1. ordered Sn0.125Ge0.875Te (R3m), Co interstitial defect: the study of a defect (r2SCAN+rVV10, against HSE06's band edges) defect formation energy at mid-gap under the most favorable growth conditions 1.64 eV, formation energy of the interstitial with the Fermi level at midgap, referenced to the pure element 1.18 eV
2. Sb4Se3S3 (Pmc21), interstitial N: the study of a defect (r2SCAN+rVV10, against HSE06's band edges) defect formation energy at mid-gap under the most favorable growth conditions 2.63 eV, formation energy of the interstitial with the Fermi level at midgap, referenced to the pure element 1.60 eV
3. Ga1 Hg1 Sb1 Te1 (R3m), Pd interstitial defect: the study of a defect (r2SCAN+rVV10, against HSE06's band edges) defect formation energy at mid-gap under the most favorable growth conditions 1.45 eV
4. trigonal Te (P3121), Co interstitial defect: the study of a defect (r2SCAN+rVV10, against HSE06's band edges) defect formation energy at mid-gap under the most favorable growth conditions 1.54 eV, formation energy of the interstitial with the Fermi level at midgap, referenced to the pure element 0.96 eV
5. ordered Zr0.5Ti0.5O2 (P21212), H interstitial defect: the study of a defect (r2SCAN, against HSE06's band edges, with one trapped carrier's self-interaction removed) defect formation energy at mid-gap under the most favorable growth conditions -0.24 eV
6. hexagonal β-CuSCN, Te-for-S substitution: the study of a defect (r2SCAN, against HSE06's band edges) defect formation energy at mid-gap under the most favorable growth conditions 0.71 eV
7. Mg6NiO8 (Fm-3m), Sc on Ni's site: the study of a defect (r2SCAN, against HSE06's band edges) defect formation energy at mid-gap under the most favorable growth conditions 2.54 eV, ΔH_f of the defect at E_F = E_VBM + E_g/2 on its energetically preferred site, in its most favorable growth limit 2.54 eV
8. Ga4 Sb2 Se1 Sn1 (I-42m), P-for-Sb substitution: the study of a defect (r2SCAN+rVV10, against HSE06's band edges) defect formation energy at mid-gap under the most favorable growth conditions 0.29 eV
9. moissanite-6H (SiC), Cu-for-Si substitution: the study of a defect (r2SCAN, against HSE06's band edges) defect formation energy at mid-gap under the most favorable growth conditions 4.66 eV
10. O5 Sc2 Sr2 (C2/m), vanadium-for-Sc substitution: the study of a defect (r2SCAN, against HSE06's band edges) defect formation energy at mid-gap under the most favorable growth conditions -0.47 eV
11. CaGa2O4 (P21/c), Cr on Ga's site: the study of a defect (r2SCAN, against HSE06's band edges) defect formation energy at mid-gap under the most favorable growth conditions 0.66 eV
12. O12 Ti3 W2 (Pbcn), Mg interstitial defect: the study of a defect (r2SCAN, against HSE06's band edges, with one trapped carrier's self-interaction removed) defect formation energy at mid-gap under the most favorable growth conditions -1.21 eV, formation energy of the interstitial with the Fermi level at midgap, referenced to the pure element -5.60 eV